First-principles data

formula & symmetry & functional & ρ [g/cm³] & ⟨d$_{NN}$⟩ [Å] & cell parameter a [Å] & lattice parameter b [Å] & unit cell dimension c [Å] & angle between the a and c axes of the conventional cell [°] \\
\hline
Ag2 In2 S3 Se1 & C2 & r2SCAN meta-GGA & 5.069 & 2.513 & 12.90 & 5.916 & 5.997 & 117.3 \\